Calculated properties

* orthorhombic YOHS (Pnma): r²SCAN mass density 4.13 g cm⁻³, energy relative to competing phases 45 meV/atom, cohesive energy 5.29 eV/atom
* orthorhombic yttrium telluride Y2Te3 (Fddd): r2SCAN, on the structure from HSE06 r2SCAN electronic dielectric constant ε∞ 8.00